* MoSi2 [I4/mmm], free-standing 0.91 nm thick (110) film, 4 atomic layers: DFT (r2SCAN) (remark: not checked against measurements) excess energy over the bulk crystal (0 K) 0.421 eV/atom, excess energy per nominal surface area (0 K) 2.28 J/m²
* bare NiSi(010), in the setting Pnma, whose b is the shortest axis, surface Ni atom (bonded to 4 Si, and to Mo of the adsorbate; 0.1 Å above the adsorbate-free surface's top heavy atom) beside reacted Mo(CO)6 (split into C5MoO5 (on Ni and Si) and CO (on Ni)), coverage 0.89 per nm²: r²SCAN+rVV10 (remark: the thin slab distorts; the surface is metastable, as it has a lower form; other products may be lower) shortest bond length Ni-Si 2.23 Å, longest bond length Ni-Si 2.34 Å, bond length Ni-Mo (to the adsorbate) 2.88 Å
* one Mo adatom on Mo(110) with substitutional Au at x = 0.25 in the first atomic layer: transition-state theory on r²SCAN+rVV10 (remark: not checked against measurements; the adatom is metastable, as it's lower once it enters or rearranges the surface; the added element's arrangement is assumed) rate per path of hopping in the easiest direction (25 °C) 4.6e-12 s⁻¹, rate per path of hopping in the easiest direction (100 °C) 2.7e-07 s⁻¹, rate per path of hopping in the easiest direction (250 °C) 0.076 s⁻¹, rate per path of hopping in the easiest direction (400 °C) 79 s⁻¹
* wurtzite AlN, (0001) film at +1% biaxial strain: DFT-PBEsol (remark: not checked against measurements) longitudinal sound speed along c at open circuit 10.60 km/s
* Al45 V7 [C2/m]: rev-vdW-DF2 (remark: not checked against measurements) harmonic free energy of formation at 200 °C -0.137 eV/atom, harmonic free energy of formation at 300 °C -0.133 eV/atom, harmonic free energy of formation at 400 °C -0.129 eV/atom
* CO adsorbed on Pt(111): detailed balance with unit sticking on optB88-vdW//rev-vdW-DF2 (remark: the same calculation in rev-vdW-DF2 missed its lab check on binding energies) log10 of the desorption rate constant in s⁻¹ (200 °C) -2.6, log10 of the desorption rate constant in s⁻¹ (300 °C) 0.7, log10 of the desorption rate constant in s⁻¹ (400 °C) 2.9
* Zr-doped zinc-blende GaN (6.25% of cation sites) with 2.08% compensating cation vacancies, stress-free, one quasi-random Ga44Zr3N48 cell: r²SCAN+rVV10 volume per cation site 23.11 Å³
* amorphous In-Ga-Zn oxide (In:Ga:Zn = 2:1:1), O atom (bonded to 2 In, 1 Ga and 1 Zn at 1.88 to 2.40 Å), defect-free, quenched sample 1: HSE06 on r²SCAN geometries (remark: such values missed their lab check; a learned potential made the glass) quadrupole coupling C_Q of ¹⁷O 3.61 MHz